Simulation summary

| crystal | space group | system | functional | remark | result |
|---|---|---|---|---|---|
| TaAs | I41md | free-standing 0.59 nm thick (001) film, 4 atomic layers, unlike faces with the top one Ta-terminated, with 8.4 H atoms/nm² adsorbed in an ordered layer on the top face, 300 K, current along the more conductive in-plane <100> axis | RPBE on rescaled r2SCAN geometries | not checked against measurements; functionals differ widely on its moments | ballistic conductance per unit width G/W 4.28 G₀/nm; conductance per unit cross-section in the ballistic limit 0.561 ×10¹⁵ S/m²; area-normalized ballistic conductance relative to bulk 13.9; electrical conductivity normalized to the bulk value for the same constant relaxation time 9.29; percentage of ballistic conductance carried by majority-spin electrons 46 %; ballistic conductance normalised by that of the bare film for the same transport direction 0.929 |
| NH$_{2}$ adsorbate on the CoAl(110) slab with mixed Al–Co termination and a pre-existing adlayer of 6.6 AlCl units per nm² | - | in-plane cell area 0.91 nm² | r2SCAN+rVV10//rev-vdW-DF2 | the same calculation in rev-vdW-DF2 missed its lab check on clean surfaces; the slab's lower magnetic state isn't used | formation energy referenced to gas-phase NH$_{3}$ and H$_{2}$ -0.51 eV; change in adsorbate binding energy from the clean surface (positive = weakened, negative = strengthened) 0.22 eV |
| reaction Rh(MeCp)(chd)* + H* → Rh(chd)* + MeCpH* on Rh(100) | - | MeCpH: 1-methylcyclopentadiene, chd: 1,3-cyclohexadiene | rev-vdW-DF2 | this method missed its lab check; an adsorbed state has a lower form, perhaps behind a barrier; the path may rise further; only an estimate, as no saddle converged | activation barrier with respect to the separately adsorbed reactants 0.21 eV |
| amorphous In-Ga oxide (In:Ga = 1:5) | - | O atom (bonded to 2 In and 1 Ga; to 1 In and 2 Ga without the defect; 3.84 Å from the defect) at interstitial H (charge -1; as H on metal; nearest metals In at 1.7 Å, Ga at 2.3 Å, Ga at 2.7 Å, Ga at 2.9 Å and Ga at 3.0 Å) | LAK on r2SCAN geometries | such values missed their lab check; a learned potential made the glass; usually not the lowest form at this charge; includes a lasting rearrangement of the glass | ¹⁷O quadrupole coupling C_Q (eQV_zz/h) 3.80 MHz |
| gas-phase oxidative addition Rh(EtCp)(CO) + SiH2Cl2 → Rh(SiH2Cl)(EtCp)Cl(CO) | - | - | ωB97X-D3(BJ) | - | r(Si···Cl) in the product (cleaved bond) 2.77 Å; product Mayer bond order for the broken silicon–chlorine bond 0.16; Rh-Si distance in the product (new bond) 2.30 Å; Rh–Si Mayer bond order in the product (new bond) 0.82; Rh-Cl distance in the product (new bond) 2.34 Å; Rh–Cl Mayer bond order in the product (new bond) 0.81 |
| H-terminated Si(110) (one H per surface Si atom) | - | etch step H2O2(g) → H2O (near the surface, with no covalent bond to it) + O (on the site's own Si and its neighbour Si), with the surface's Si-Si parted (the first reaction of H2O2 near the Si-Si back bond of (*Si)(*SiH)SiF2; once the site has reacted with 1 HF), simulation cell of 1.25 nm² | transition-state theory on HSE06-D3(BJ)//r2SCAN+rVV10 with a CCSD(T) cluster correction | r2SCAN+rVV10 missed its lab check on barriers; another bond may react more easily | log10 of the forward rate per vacant site (s⁻¹) from the gas at a reactant partial pressure of 1 Torr and 25 °C -5.5; log10 of the forward rate per vacant site (s⁻¹) from the gas at a reactant partial pressure of 1 Torr and 250 °C -2.4; log10 of the forward rate per vacant site (s⁻¹) from the gas at a reactant partial pressure of 1 Torr and 600 °C -0.6; log10 of the rate constant in s⁻¹ for reaction from the adsorbed state at 25 °C 0.5; log10 of the rate constant in s⁻¹ for reaction from the adsorbed state at 250 °C 5.2; log10 of the rate constant in s⁻¹ for reaction from the adsorbed state at 600 °C 7.7 |
| perovskite SrZrO$_{3}$:Zn,Ta (1 Zn_Zr + 2 Ta_Zr per 8 f.u.) | - | minimum-energy configuration among those sampled, fully optimized, P$\bar{1}$ symmetry, a ≤ b ≤ c in pseudocubic notation | PBEsol on r2SCAN+rVV10 geometries | this method missed its lab check | electronic contribution to the permittivity along a 4.71; bb component of the electronic dielectric tensor 4.69; ε$_{∞}$ along c 4.70 |
| bare Pt(111) | - | ordered monolayer of the phosphonic acid C18H39O3P (R-PO(OH)2 → RPO3* + H2, R = octadecyl) | BEEF-vdW on rev-vdW-DF2 geometries | not checked against measurements; a small difference, which magnifies errors | incremental reaction energy per added molecule (3.75 → 4.28 nm⁻², negative if exothermic) 0.6 eV; incremental reaction energy per added molecule (4.28 → 5.00 nm⁻², negative if exothermic) 1.7 eV |